| Compound | Space group | Case | Method | Remark | Highest zone-center phonon frequency [cm-1] |
|---|---|---|---|---|---|
| Ta2CrIr | P4/mmm | biaxial ε_∥ = -3.6%, (001) plane | PET-OMAD-S (machine-learned potential) | without LO-TO splitting | 265 |
| B3N2P | I-4m2 | at 3 GPa | GFN1-xTB (tight binding) | without LO-TO splitting | 999 |
| ordered Ta0.5Nb0.5W3 | Cmmm | - | GGA-PBEsol | without LO-TO splitting | 257 |
| GaAlB3N5 | R3m | - | r2SCAN+D4 | without LO-TO splitting | 1245 |